HSE06 on r2SCAN geometries predicts that an In atom (bonded to 6 O; to 5 O without the defect; 3.52 Å from the defect) at interstitial H (charge -1; as a hydroxyl; nearest metals Zn at 2.3 Å, Zn at 2.6 Å, In at 2.7 Å, In at 2.7 Å and In at 3.0 Å) in a-InZnO (In:Zn = 5:1) (remark: such values missed their lab check, which had only other elements; a learned potential made the glass; it may ionize in a larger cell; metals trap two of the electrons, and in HSE06 such forms are almost never as stable as charge +1; includes a lasting rearrangement of the glass) has a quadrupole coupling constant C_Q of ¹¹⁵In of -237 MHz. PBEsol on rescaled r2SCAN geometries gives the V_Si–Br complex in TiSi [Pnma] (Br next to 5 Ti and 2 Si, including the vacancy's formation, Br taken from HBr with release of H2, removed Si referred to the pure element) (remark: not checked against measurements) an energy of solution ΔE$_{sol}$ (ZPE not included) of 3.22 eV and a solution energy including r2SCAN zero-point energy of 3.23 eV. HSE06 on r2SCAN geometries gives an O atom (of a hydroxyl; neighbours Zn at 2.01 Å (which has 4 O), In at 2.10 Å (5 O), In at 2.54 Å (6 O); H at 0.997 Å; 1.0 Å from the defect) at interstitial H (charge +1; as a hydroxyl; nearest metals Zn at 2.3 Å, Zn at 2.5 Å, In at 2.8 Å, In at 2.8 Å and In at 3.0 Å) in a-InZnO (In:Zn = 1:3) (remark: such values missed their lab check; a learned potential made the glass; includes a lasting rearrangement of the glass) a C_Q (e²qQ/h) of ¹⁷O of -4.58 MHz and a quadrupolar asymmetry parameter η$_Q$ of 0.51. LAK with a full core hole on r2SCAN geometries gives a hydroxyl's O at interstitial H (charge +1) in a-InGaZnO (In:Ga:Zn = 1:1:4) (remark: such values missed their lab check; a learned potential made the glass; most sites include a lasting rearrangement of the glass) a ⟨E$_{onset}$⟩ of the O K edge (mean of 23 sites, σ$_{abs}$ = 0.25 Mb, broadening 1 eV, aligned to exp. ZnO peak) of 533.64 eV, a photon energy at which the O K-edge absorption cross-section rises to 0.25 Mb (lowest of 23 sites, 1 eV broadening, calibrated on the experimental ZnO peak) of 532.48 eV, an O K-edge onset (σ = 0.25 Mb, 1 eV broadening, calibrated to expt. ZnO peak, max. of 23 sites) of 534.27 eV, a 1σ width of the distribution of O K-edge absorption onset energies over 23 sites of 0.42 eV, a site-averaged oxygen K-edge X-ray absorption onset for the 4 atoms bound to 1 gallium and 2 zinc (taken at 0.25 Mb after 1 eV broadening and calibration to the experimental peak of ZnO) of 533.98 eV and a site-averaged oxygen K-edge X-ray absorption onset for the 6 atoms bound to 1 indium and 2 zinc (taken at 0.25 Mb after 1 eV broadening and calibration to the experimental peak of ZnO) of 533.61 eV. hybrid DFT (HSE06) gives Pt on Si's site next to Zn on Si's site in diamond cubic Si [Fd-3m] (charge -1, spin 1/2, about Cs symmetry, nucleus: Si with 1 Pt at 2.34 Å and 3 Si at 2.35 to 2.36 Å, 2.34 Å from the atom with the most spin) (remark: sensitive to the k-mesh) a spin density integrated over the atom's Voronoi cell of 0.191 electrons, a s contribution to the site's PAW-sphere spin magnetisation of 0.012 electrons and a p contribution to the site's PAW-sphere spin magnetisation of 0.068 electrons. PBEsol (partly with r2SCAN force constants) + T-matrix and Boltzmann transport predicts that a Ti-for-C substitution (Ti$_{\mathrm{C}}$) in 3C-SiC [F-43m] (charge +1, 1 unpaired electron, Ti relaxed off the site, like an interstitial beside a vacancy, no free-carrier scattering, 1e20 defects/cm³) (remark: the same calculation in r2SCAN missed its lab check on dopants that give free carriers; the defect's scattering is probably a little low; leaves out scattering by the defect's spin or reorientation; may not be converged in the phonon mesh; from a small supercell, whose images affect the defect strongly; sensitive to a small gap between the defect's levels) has a κ$_{lat}$(200 K) of 253 W m⁻¹ K⁻¹, a κ$_{lat}$(400 K) of 134 W m⁻¹ K⁻¹ and a κ$_{lat}$(600 K) of 96.3 W m⁻¹ K⁻¹. LAK on r2SCAN geometries gives an O atom (bonded to 4 Zn; 3.12 Å from the defect) at an O vacancy holding one H (charge -1; as H on metal; the missing O was bonded to 4 Zn; nearest metals Zn at 1.8 Å, Zn at 1.8 Å, Zn at 2.0 Å, Zn at 2.2 Å and Ga at 3.1 Å) in a-GaZnO (Ga:Zn = 1:2) (remark: such values missed their lab check; a learned potential made the glass; it may ionize in a larger cell; metals trap two of the electrons, and in HSE06 such forms are almost never as stable as charge +1) a C_Q (e²qQ/h) of ¹⁷O of 1.79 MHz. r2SCAN+rVV10 gives an F atom (in F4Mo; bonded to Mo, and to Ga of the surface; F-Mo 1.99 Å, F-surface Ga 1.94 Å) of reacted MoF6 (split into F4Mo (on Ga and O) and 2 × F (on Ga)) on bare (010)-oriented β-Ga$_2$O$_3$ surface (coverage 0.73 per nm²) (remark: the surface is metastable, as it has a lower form; other products may be lower) a vertical position with respect to the top non-H surface atom prior to adsorption of 1.2 Å. harmonic transition-state theory on rev-vdW-DF2 gives the reaction SiH3Cl* → SiH2Cl* + H* on Ni/Si-terminated NiSi(111) precovered with 1.9 Me-amd per nm² (1.54 nm² cell, Me-amd: N,N'-dimethylacetamidinate) (remark: this method missed its lab check on clean surfaces' barriers; the layer rearranges into a higher form than its reference, and a lower one may exist; the search may have missed a lower arrangement of the layer; the barrier may be too low, as DFT didn't follow the whole path; getting through the layer probably has a higher barrier) a common logarithm of the rate constant of the back reaction in s⁻¹ per site, at 300 °C and unit coverages of 2.5 and a log₁₀ of the reaction probability per gas-surface collision at 300 °C, without blocking by the layer of -0.5. DFT (r2SCAN) predicts that an O atom (bonded to 1 In, 1 Ga and 1 Zn; 2.72 Å from the defect) at an O vacancy holding one H (charge -1; as H on metal; the missing O was bonded to 1 Ga and 2 Zn; nearest metals Zn at 1.6 Å, Ga at 1.7 Å, Zn at 2.1 Å, Zn at 3.2 Å and Ga at 3.3 Å) in a-InGaZnO (In:Ga:Zn = 1:1:2) (remark: not checked against measurements; a learned potential made the glass; it may ionize in a larger cell; metals trap two of the electrons, and in HSE06 such forms are almost never as stable as charge +1; without the cell's charged background, about 0.2 eV higher per unit of positive charge; with the core hole its sign may differ) has an initial-state O 1s binding energy relative to the average for oxygen in the defect-free film of 0.00 eV and an initial-state oxygen 1s core-electron binding energy minus that of the same atom without the defect of -0.22 eV. HSE06-D3(BJ)//r2SCAN+rVV10 gives the reaction Ga-O-H* + Sn(NMe2)4 → Ga-O-Sn(NMe2)3* + HNMe2 (next cycle's ligand exchange; following O-H* + GaMe3 → O-GaMe2* + CH4 and then O-GaMe2* + H2O → O-GaMe(OH)* + CH4 and then O-GaMe(OH)* + H2O → O-Ga(OH)2* + CH4; the grafted Ga is bonded to one O and one OH of the surface) on low-cristobalite SiO$_2$(101) carrying 4.9 single (Q³) SiOH groups per 100 Å² (1.63 nm² cell) (remark: r2SCAN+rVV10 missed its lab check on barriers; a barrierless path may exist; a lower path may exist; the starting surface has a lower form) an activation energy E$_a$ measured from the adsorbed state of 0.43 eV, a saddle-point energy relative to the reactant asymptote of -1.50 eV, a back-reaction barrier from the surface-bound products of 1.09 eV and a maximum rise in energy from any state to a later one on the full reaction and desorption profile of 1.14 eV. LAK on r2SCAN geometries gives an O atom (bonded to 3 In; 3.90 Å from the defect) at interstitial H (charge +1; as a hydroxyl; nearest metals Zn at 2.5 Å, Zn at 2.5 Å, In at 2.7 Å, In at 3.0 Å and In at 3.0 Å) in a-InZnO (In:Zn = 1:1) (remark: such values missed their lab check; a learned potential made the glass) a C_Q (e²qQ/h) of ¹⁷O of 3.29 MHz. hybrid DFT (HSE06) predicts that interstitial H near the interface of amorphous La2O3 on amorphous SiO2 (5.3 Å into the amorphous La2O3 from interface 2, bonded to 1 O at charge +1, bonded to 3 La at charge -1) (remark: one site in one model; not converged with the cell's size; this method missed its lab check; includes rebonding) has a ΔQ (+1/-1) of 22.5 amu^½ Å. DFT (r2SCAN) predicts that a Ga atom (neighbours O at 1.83, 1.84 and 1.84 Å; H at 1.60 Å; nearest metal Zn at 2.93 Å; 1.6 Å from the defect) at an O vacancy holding two H (charge 0; as two H on metals; the missing O was bonded to 2 Ga and 1 Zn; nearest metals Zn at 1.7 Å, Ga at 1.9 Å, Ga at 2.1 Å, Ga at 3.1 Å and Zn at 3.3 Å) in a-InGaZnO (In:Ga:Zn = 1:2:1) (remark: such values missed their lab check; a learned potential made the glass) has a gallium-71 quadrupolar coupling C_Q of 22.1 MHz and a quadrupolar asymmetry parameter η$_Q$ of 0.03. HSEsol predicts that a Cd-for-Ga substitution complexed with a Si-for-Ga substitution (Cd$_{\mathrm{Ga}}$–Si$_{\mathrm{Ga}}$) in wurtzite GaN [P6$_3$mc] (in its lowest form at each charge) (remark: not checked against measurements) has a trace of the relaxation volume tensor for q = +1, E$_F$ at the VBM of 3.0 Å^3, a trace of the relaxation volume tensor for q = +1, E$_F$ at the CBM of 8.9 Å^3, a slope of defect formation energy vs. (001) biaxial tensile strain, charge state +1, Fermi level at VBM of -72 meV/%, a minimum ∂E$_{form}$/∂ε over orientations, uniaxial tension along [100] with lateral relaxation, charge state +1, Fermi level at E$_v$ of -66 meV/% and a maximum strain derivative of the defect formation energy over orientations, uniaxial tension along [100], charge state +1, Fermi level at the VBM of 9 meV/%. harmonic transition-state theory on rev-vdW-DF2 predicts that CH$_3$CHCH* → CH$_3$CCH* + H* on Si/Ti-terminated Ti$_5$Si$_3$(0001) (remark: this method missed its lab check on barriers; the program warned about an electronic state; no saddle, as the path falls straight to the products) has a log10 k$_{fwd}$ (s⁻¹) at 200 °C of 12.5, a log10 k$_{fwd}$ (s⁻¹) at 300 °C of 12.5, a log10 k$_{fwd}$ (s⁻¹) at 400 °C of 12.4 and a common logarithm of the rate constant of the back reaction in s⁻¹ per site, at 300 °C and unit coverages of -4.5. PBEsol on HSE06 geometries predicts that a Cl-for-O substitution complexed with a Sr-for-Zr substitution (Cl$_{\mathrm{O}}$–Sr$_{\mathrm{Zr}}$) in baddeleyite (ZrO$_2$) (charge -2, spin 1/2, on the O site with 3 Zr at a mean 2.09 Å, about C1 symmetry, nucleus: O with 4 Zr at 2.14 to 2.30 Å, 3.75 Å from the atom with the most spin) has a ¹⁷O isotropic hyperfine coupling constant of -0.05 MHz, an anisotropic ¹⁷O hyperfine coupling constant b (A∥ = a + 2b) of -2.42 MHz, an eQV_zz/h at the ¹⁷O nucleus of -0.40 MHz and a spin density integrated over the atom's Voronoi cell of 0.023 electrons. hybrid DFT (HSE06) gives nitrogen substituting for silicon with added hydrogen close to the interface between Si$_2$N$_2$O and Si(001) (3.9 Å into the Si from interface 1) (remark: one site in one model; includes a wider rearrangement of the stack; not checked against measurements) an E$_b$(H) at constant q = 0 (vs. free H atom, E$_b$ > 0 means bound) of 3.88 eV and a dissociation energy to release a free H atom with the Fermi level at the CBM of Si (positive if bound) of 3.54 eV. DFT (r2SCAN) predicts that CuBe [Pm-3m] (in shear on (112) along [-1-11], other stresses relaxed) has a τ$_{true}$ at shear strain γ = 17.5% of 3.94 GPa and a τ$_{true}$ at shear strain γ = 21% of 4.36 GPa. r2SCAN+rVV10//rev-vdW-DF2 predicts that the decomposition of surface-bound CH$_3$CHCH$_2$ to surface-bound CH$_2$CHCH$_2$ and H on Si-terminated PtSi(011) (b < a < c) bearing an Pt precoverage of 12.7 per nm² (1.58 nm² cell) (remark: the same calculation in rev-vdW-DF2 missed its lab check on clean surfaces' barriers; the surface itself rearranges; the layer rearranges into a lower form than its reference; the layer has a lower arrangement that the search missed; counts from the reactant's rearranged layer; the layer is metastable) has an energy barrier for the surface reaction from the adsorbed initial state of 0.72 eV. hybrid DFT (HSE06) gives an O vacancy with 2 H atoms added near the interface between orthorhombic Hf$_{0.5}$Zr$_{0.5}$O$_2$(100) and amorphous SiO$_2$ (5.7 Å into the amorphous SiO2 from interface 1) (remark: one site in one model; this method missed its lab check) an isotropic 29Si hyperfine splitting constant of the atom bearing the most spin density, in the +1 charge state of -826.8 MHz. r2SCAN on HSE06 geometries gives Al on Y's site next to Al on Y's site in cubic Y2O3 [Ia-3] (charge +1, spin 1/2, on the Y site with 6 O at a mean 2.28 Å and the Y site with 6 O at a mean 2.28 Å, about C1 symmetry, nucleus: Al with 5 O at 1.85 to 1.97 Å, part of the defect, 1.97 Å from the atom with the most spin) (remark: a lower, rearranged state exists) a ²⁷Al nuclear quadrupole coupling constant (NQCC) of 2.90 MHz and a spin density integrated over the atom's Voronoi cell of -0.010 electrons. optB88-vdW//rev-vdW-DF2 predicts that the reaction NbF5* → NbF4* + F* on Si-terminated NbSi2(10-12) precovered with 3.3 N(CH3)2 per nm² (1.53 nm² cell) (remark: the same calculation in rev-vdW-DF2 missed its lab check on clean surfaces' barriers; the surface itself rearranges; the search may have missed a lower arrangement of the layer) has a transition-state level on the energy profile, with the gas-phase reactant as zero of -1.06 eV and a change in transition-state energy from the clean surface, with both energies relative to the gas of -0.29 eV. DFT (r2SCAN) gives an O atom (neighbours Ga at 1.80 Å (which has 4 O), In at 2.08 Å (5 O), In at 2.11 Å (6 O)) in a-InGaZnO (In:Ga:Zn = 4:1:1) (defect-free, quenched sample 5) (remark: not checked against measurements; a learned potential made the glass) an initial-state O 1s binding energy relative to the average for oxygen in the defect-free film of 0.03 eV.